Computed values

Q: What does CCSD(T)//ωB97X-D3(BJ) give for the gas-phase dissociative ionization e⁻ + BMeEt → BMe⁺ + C2H5 + 2 e⁻ (remark: not checked against measurements)?
A: The reaction threshold energy from thermochemistry at 0 K is 11.78 eV.

Task: estimate the r2SCAN-D4//ωB97X-D3(BJ) result for the gas-phase dissociative ionization e⁻ + AlH(PH3) → AlH + PH3⁺ + 2 e⁻ (remark: not checked against measurements).
Answer: reaction threshold energy from thermochemistry at 0 K 10.05 eV

Task: estimate the r2SCAN-D4//ωB97X-D3(BJ) result for the gas-phase dissociative electron attachment e⁻ + Si2H5(NiPr2) → SiH3SiHN(CH(CH3)2)2 + H⁻ (parent molecule: (diisopropylamino)disilane) (remark: not checked against measurements).
Answer: reaction threshold energy from thermochemistry at 0 K 2.74 eV

Q: What does CCSD(T)//ωB97X-D3(BJ) give for the gas-phase dissociative ionization e⁻ + MoOCl(OMe) → MoOCl⁺ + OCH3 + 2 e⁻ (remark: not checked against measurements; some of this molecule's thresholds have a large triples correction)?
A: The reaction threshold energy from thermochemistry at 0 K is 12.48 eV.

Task: estimate the PBE0-D3(BJ)//ωB97X-D3(BJ) result for the gas-phase dissociative ionization e⁻ + Mo(Me-amd)2 → Mo(Me-amd)⁺ + Me-amd + 2 e⁻ (Me-amd: N,N'-dimethylacetamidinato) (remark: not checked against measurements).
Answer: reaction threshold energy from thermochemistry at 0 K 9.90 eV

Q: What does ωB97M-V//ωB97X-D3(BJ) give for the gas-phase dissociative electron attachment e⁻ + SiCl(OEt) → SiCl⁻ + OEt (remark: not checked against measurements; a structure keeps a stray imaginary mode)?
A: The reaction threshold energy from thermochemistry at 0 K is 3.70 eV.

Task: estimate the r2SCAN-D4//ωB97X-D3(BJ) result for the gas-phase dissociative electron attachment e⁻ + TaHF2 → TaF2⁻ + H (remark: not checked against measurements; a ground state's spin is unsure).
Answer: reaction threshold energy from thermochemistry at 0 K 2.06 eV

Task: estimate the ωB97M-V//ωB97X-D3(BJ) result for the gas-phase dissociative ionization e⁻ + GaCl → Ga⁺ + Cl + 2 e⁻ (remark: not checked against measurements).
Answer: reaction threshold energy from thermochemistry at 0 K 10.67 eV

Q: What does ωB97M-V//ωB97X-D3(BJ) give for the gas-phase reaction e + Ni(CO)₃(NH₃) → CO⁺ + Ni(CO)₂(NH₃) + 2e (remark: not checked against measurements)?
A: The reaction threshold energy from thermochemistry at 0 K is 15.15 eV.

Task: estimate the r2SCAN-D4//ωB97X-D3(BJ) result for the gas-phase dissociative ionization e⁻ + BF3(PMe3) → BF2(PMe3) + F⁺ + 2 e⁻ (remark: not checked against measurements).
Answer: reaction threshold energy from thermochemistry at 0 K 24.26 eV

Task: estimate the ωB97M-V//ωB97X-D3(BJ) result for the gas-phase dissociative ionization e⁻ + RhMe(CO) → Rh(CO) + CH3⁺ + 2 e⁻ (remark: not checked against measurements; unsure, as CCSD(T) disagrees).
Answer: reaction threshold energy from thermochemistry at 0 K 11.86 eV

Task: estimate the PBE0-D3(BJ)//ωB97X-D3(BJ) result for the gas-phase dissociative electron attachment e⁻ + RhMe3 → RhMe2⁻ + CH3 (remark: not checked against measurements).
Answer: reaction threshold energy from thermochemistry at 0 K 1.56 eV

Task: estimate the CCSD(T)//ωB97X-D3(BJ) result for I⁺ fragment ion production via e⁻ + CHFBrI → CHFBr + I⁺ + 2e⁻ in the gas phase.
Answer: reaction threshold energy from thermochemistry at 0 K 12.32 eV

Task: estimate the CCSD(T)//ωB97X-D3(BJ) result for the IrI(CO)⁻ + CO⁺ ion-pair channel of gas-phase IrI(CO)₂ under electron impact (remark: not checked against measurements).
Answer: reaction threshold energy from thermochemistry at 0 K 13.11 eV

Q: What does PBE0-D3(BJ)//ωB97X-D3(BJ) give for the gas-phase dissociative ionization e⁻ + SnMe3Br → SnMe3 + Br⁺ + 2 e⁻ (remark: not checked against measurements)?
A: The reaction threshold energy from thermochemistry at 0 K is 15.45 eV.

Task: estimate the PBE0-D3(BJ)//ωB97X-D3(BJ) result for the gas-phase dissociative ionization e⁻ + SiH3(SiMe3) → SiH3 + SiMe3⁺ + 2 e⁻ (remark: not checked against measurements).
Answer: reaction threshold energy from thermochemistry at 0 K 9.48 eV

Q: What does B2GP-PLYP-D3(BJ)//ωB97X-D3(BJ) give for the gas-phase ion-pair formation e⁻ + SiH3(OMe) → SiH2(OMe)⁺ + H⁻ + e⁻ (remark: not checked against measurements)?
A: The reaction threshold energy from thermochemistry at 0 K is 10.26 eV.

Q: What does B2GP-PLYP-D3(BJ)//ωB97X-D3(BJ) give for the gas-phase dissociative electron attachment e⁻ + FeCp(OH) → Fe(OH) + Cp⁻ (remark: not checked against measurements; a ground state's spin is unsure)?
A: The reaction threshold energy from thermochemistry at 0 K is 1.77 eV.

Task: estimate the PBE0-D3(BJ)//ωB97X-D3(BJ) result for the gas-phase ion-pair formation e⁻ + B(vinyl)2 → B(vinyl)⁺ + C2H3⁻ + e⁻ (remark: not checked against measurements).
Answer: reaction threshold energy from thermochemistry at 0 K 12.17 eV

Q: What does CCSD(T)//ωB97X-D3(BJ) give for the gas-phase dissociative ionization e⁻ + Ti(NH2)3 → Ti(NH2)2⁺ + NH2 + 2 e⁻ (remark: not checked against measurements)?
A: The reaction threshold energy from thermochemistry at 0 K is 10.64 eV.

Task: estimate the CCSD(T)//ωB97X-D3(BJ) result for the electron-impact fragmentation of C₂H₃Cl gas into the cation C₂H₃⁺ and the atomic anion Cl⁻ (parent molecule: chloroethylene) (remark: not checked against measurements).
Answer: reaction threshold energy from thermochemistry at 0 K 9.09 eV

Q: What does r2SCAN-D4//ωB97X-D3(BJ) give for the gas-phase dissociative ionization e⁻ + RhMe2 → RhMe⁺ + CH3 + 2 e⁻ (remark: not checked against measurements)?
A: The reaction threshold energy from thermochemistry at 0 K is 10.34 eV.

Task: estimate the r2SCAN-D4//ωB97X-D3(BJ) result for the gas-phase ion-pair formation e⁻ + HfCl3(NC4H8) → HfCl3⁻ + NC4H8⁺ (rearranged) + e⁻ (ligand: pyrrolidino) (remark: not checked against measurements).
Answer: reaction threshold energy from thermochemistry at 0 K 8.28 eV

Task: estimate the PBE0-D3(BJ)//ωB97X-D3(BJ) result for the BCl(OH)⁺ + OH + 2e⁻ channel in electron ionization of gas-phase BCl(OH)₂ (remark: not checked against measurements).
Answer: reaction threshold energy from thermochemistry at 0 K 13.27 eV

Q: What does ωB97M-V//ωB97X-D3(BJ) give for the gas-phase ion-pair formation e⁻ + SbEtCl2 → SbEtCl⁺ + Cl⁻ + e⁻ (remark: not checked against measurements)?
A: The reaction threshold energy from thermochemistry at 0 K is 7.68 eV.

Task: estimate the B2GP-PLYP-D3(BJ)//ωB97X-D3(BJ) result for H⁺ fragment ion production via e⁻ + TiH₃Cl → TiH₂Cl + H⁺ + 2e⁻ in the gas phase (remark: not checked against measurements).
Answer: reaction threshold energy from thermochemistry at 0 K 15.82 eV

Q: What does ωB97M-V//ωB97X-D3(BJ) give for the gas-phase dissociative electron attachment e⁻ + ZnEt(OH) → Zn(OH)⁻ + C2H5 (remark: not checked against measurements)?
A: The reaction threshold energy from thermochemistry at 0 K is 1.42 eV.

Task: estimate the r2SCAN-D4//ωB97X-D3(BJ) result for the gas-phase dissociative ionization e⁻ + SiMe2(SiMe3) → SiMe(SiMe3)⁺ + CH3 + 2 e⁻ (remark: not checked against measurements).
Answer: reaction threshold energy from thermochemistry at 0 K 9.79 eV

Q: What does B2GP-PLYP-D3(BJ)//ωB97X-D3(BJ) give for the gas-phase dissociative electron attachment e⁻ + Sn(nBu)Cl2 → SnCl2 + nBu⁻ (remark: not checked against measurements)?
A: The reaction threshold energy from thermochemistry at 0 K is 0.97 eV.

Q: What does PBE0-D3(BJ)//ωB97X-D3(BJ) give for the gas-phase ion-pair formation e⁻ + InMe2(dmp) → InMe2⁻ + dmp⁺ (rearranged) + e⁻ (dmp: 3-dimethylaminopropyl) (remark: not checked against measurements)?
A: The reaction threshold energy from thermochemistry at 0 K is 6.97 eV.

Q: What does r2SCAN-D4//ωB97X-D3(BJ) give for the gas-phase dissociative ionization e⁻ + SiF3(dmp) → SiF2(dmp)⁺ + F + 2 e⁻ (dmp: 3-dimethylaminopropyl) (remark: not checked against measurements)?
A: The reaction threshold energy from thermochemistry at 0 K is 11.28 eV.

Task: estimate the ωB97M-V//ωB97X-D3(BJ) result for the gas-phase dissociative electron attachment e⁻ + HfCl3 → HfCl2 + Cl⁻ (remark: not checked against measurements).
Answer: reaction threshold energy from thermochemistry at 0 K 1.46 eV